Computed values

[HSE] interstitial H near the interface of HfO2 on Ge(001), 0.2 Å into the Ge from interface 1, the upper (001) face of Ge against HfO2, bonded to 1 O at charge +1, bonded to 1 O at charge -1 (remark: one site in one model; one charge is only metastable; includes a wider rearrangement of the stack; the H stays a proton, with its electrons on the stack's own atoms; this method missed its lab check): ε(+1/-1) − E_VBM, Ge = 1.10 eV, CTL (+1/-1) depth below the Ge CBM = -0.44 eV, E(+1/-1) − EV, with EV of amorphous HfO₂ = 2.99 eV, energy from the +1/-1 transition level up to the amorphous HfO₂ CBM = 2.56 eV
[HISS] regular Ge-Ge bond with 2 added F atoms near the nitrided GeO₂/Ge(001) interface, in the germanium, 1.1 Å away from interface 2 (remark: one site in one model; one charge is only metastable; includes a wider rearrangement of the stack; the same calculation in HSE06 missed its lab check): ε(+2/0) − E_VBM, Ge = -0.28 eV, ε(+1/0) − E_VBM, Ge = -1.18 eV, ε(0/-2) − E_VBM, Ge = 1.35 eV
[TASK] germanium monovacancy near the interface of Al₂O₃ with the (001) face of germanium, 0.6 Å into the Ge from interface 1, the upper (001) face of Ge against Al2O3, at a site bonded to 2 Ge + 2 O (remark: one site in one model; a metastable level in HSE06; the defect moves or rebonds away from this site; includes a wider rearrangement of the stack; its rebonding leaves an atom further out short of a bond; not converged with the cell's size; the same calculation in HSE06 missed its lab check): ε(-2/-3) − E_VBM, Ge = 0.68 eV